We ran r2SCAN+rVV10 on a freestanding (0001)-oriented film of wurtzite GaN (P63mc, 6 cation layers thick) (2×2 cell, with 2 × (NH2⁻ added on the positive face and H⁺ added on the negative face) per 35 Å² cell) (remark: not checked against measurements) and found that its average metal–nitrogen bond distance for N bonded to 4 cations at the positively poled surface is 1.97 angstrom, its average net atomic charge (Bader) of nitrogen with 4 cation neighbors at the polarization's positive face is -1.60 e, its ⟨d(M–NH$_{2}$)⟩ for NH$_{2}$ bound to 1 cation on the P+ face is 1.91 angstrom, its mean Bader charge of NH$_{2}$ ligands bound to 1 cation on the face at the positive end of the polarization is -0.62 e, its average bond length of NH$_{2}$ coordinated to 2 cations on the positively polarized surface is 2.09 angstrom and its avg. Bader partial charge of NH$_{2}$ (bound to 2 cations, positive polar surface) is -0.55 e.